DFT results

r2SCAN shifted to the HSE06 gap run on Al2Ge2O7 (C2/m) finished: n(589 nm) at 39° from the a axis = 1.74, RI at 589 nm (along b) = 1.74, 589 nm refractive index for polarization 27° off the c-axis = 1.78
r2SCAN shifted to the HSE06 gap run on orthorhombic KWO2F3 (#74) finished: refractive index na at 589 nm = 1.77, RI at 589 nm (along b) = 1.54, refractive index at 589 nm for light polarized along c = 1.65
r2SCAN shifted to the HSE06 gap run on hexagonal Er3BeCrS7 (#173) finished: refractive index at 589 nm (E ⊥ c) = 2.87, refractive index at 589 nm for light polarized along c = 3.06
r2SCAN shifted to the HSE06 gap run on orthorhombic Li4Sr3P4 (#71) finished: refractive index na at 589 nm = 3.11, RI at 589 nm (along b) = 3.13, refractive index at 589 nm for light polarized along c = 3.03